Simulation summary

crystal & symmetry & system & method & intraband plasma frequency [eV] \\
\hline
Al3NZr5 & P63/mcm & wavelength: 920, thickness: 10 & r2SCAN, from the optical spectrum & 2.77 \\
BRh6Sn4 & P63/mmc & - & r2SCAN, from the optical spectrum & 2.55 \\
Se5Ta & Cmcm & - & r2SCAN+D4, from the optical spectrum & 3.51 \\
CdCuPd2 & P4/mmm & wavelength: 248, thickness: 10 & r2SCAN, from the optical spectrum & 5.83 \\
BaNbO6SrZr & F-43m & - & r2SCAN, from the optical spectrum & 3.48 \\
TiTe5 & Cmcm & - & r2SCAN, from the optical spectrum & 2.39 \\
C3TaZr2 & Immm & - & r2SCAN, from the optical spectrum & 5.54 \\
CuNiSb2 & P-3m1 & - & r2SCAN, from the optical spectrum & 6.22 \\
Fe5Ga7Y & Imm2 & - & r2SCAN, from the optical spectrum & 3.49 \\
Ag5Al3 & C2/m & - & r2SCAN, from the optical spectrum & 6.64 \\
Nb6PdRh & P4/mmm & - & r2SCAN, from the optical spectrum & 4.08 \\
FeMg4Rh5 & P4/mmm & - & r2SCAN, from the optical spectrum & 5.75 \\
IrZr & Cmcm & - & r2SCAN, from the optical spectrum & 4.27 \\
Bi3PTe2 & C2/c & - & r2SCAN+rVV10, from the optical spectrum & 5.89 \\
FeGe2Mn3 & Ibam & - & r2SCAN, from the optical spectrum & 2.90 \\
Al5Mn3 & I4/mmm & - & r2SCAN, from the optical spectrum & 3.60 \\
Mo7Zr & P4/mmm & wavelength: 633, thickness: 10 & PBEsol, from the optical spectrum & 6.80 \\
HfNNb & P4/nmm & wavelength: 555, thickness: 200 & PBEsol, from the optical spectrum & 4.84 \\
AgIrNd2 & P21/m & wavelength: 300, thickness: 10 & r2SCAN, from the optical spectrum & 3.68 \\
CdNi2Sc6 & Immm & wavelength: 267, thickness: 10 & r2SCAN, from the optical spectrum & 1.50 \\
NiAs-type AuSn & - & wavelength: 1550, thickness: 10 & r2SCAN, from the optical spectrum & 7.57 \\
FeB-type TiSi & Pnma & wavelength: 633, thickness: 10 & r2SCAN, from the optical spectrum & 2.52 \\
Ba4Zn3Ga5 & P-6m2 & - & r2SCAN, from the optical spectrum & 3.76 \\
N2PtTi3 & P63/mmc & - & r2SCAN, from the optical spectrum & 3.90 \\
FeSi2Ti2 & C2/m & wavelength: 633, thickness: 10 & r2SCAN, from the optical spectrum & 2.26 \\
GePd2Sm & Pnma & - & r2SCAN, from the optical spectrum & 2.29 \\
SSb4Sc5 & I4/mmm & - & r2SCAN, from the optical spectrum & 2.75 \\
Mn2Fe3Ge & I41/amd & - & r2SCAN, from the optical spectrum & 4.51 \\
La2O2Pb & I4/mmm & - & r2SCAN+rVV10, from the optical spectrum & 4.23 \\
Ag3Pd6Sb & C2/m & - & r2SCAN, from the optical spectrum & 4.45 \\
Ta3Mo3N4 & P4mm & - & r2SCAN+rVV10, from the optical spectrum & 4.97 \\
Cu3Te4Ti & P-43m & - & r2SCAN, from the optical spectrum & 2.30 \\